Computed values

When the band of the torsion of OH bonded to Si (mixed with the bend of HfH bonded to five C, N and O; the lower in wavenumber of 2 such; one mode per cell) at the reacting site after the step O-Hf(C5H5)(NMe2)2* → O-HfH(C5H5)(NMe2)* + MeN=CH2 (earlier: HfCp(NMe2)3 binds at O-H and loses NMe2 as HNMe2) on α-cristobalite SiO2(101) with a single-silanol density of 4.9 nm⁻² (1.6 nm² cell) is calculated with r²SCAN+rVV10 (remark: such values missed their lab check in r2SCAN+rVV10; the product may have lower forms; less sure, as it couples to atoms that were held), the harm. freq. is 447 cm⁻¹ and the harmonic wavenumber after deuteration (H → D) is 324 cm⁻¹. We ran RPBE at r²SCAN's lattice on Zn on Si's site next to interstitial F in diamond cubic Si (Fd-3m) (charge +1, C1 symmetry, local vibrational mode: the only one, mainly a stretch of Si-F) and found that its harmonic vibrational frequency (64-site supercell, single k-point) is 723 cm⁻¹. We ran PBEsol at r²SCAN's lattice on Sn on Hf's site next to interstitial N in monoclinic HfO2 (P21/c) (charge +2, C1 symmetry, local vibrational mode: the 2nd highest of 2, an asymmetric O-N-O stretch) (remark: its lab check passed, but had no case like this) and found that its harm. freq. is 934 cm⁻¹. When the band of the rock of CH2 bonded to C and N (mixed with the rock of CH3 bonded to C; 3 modes per cell) at the reacting site after the step Hf(NEtMe)4 → Hf(NEtMe)3* + NEtMe* on bare beta-Si3N4 (0001) (1.5 nm² cell) is calculated with rev-vdW-DF2 (remark: such values missed their lab check in r2SCAN+rVV10; the product may have lower forms), the intensity-weighted mean harmonic frequency is 765 cm⁻¹.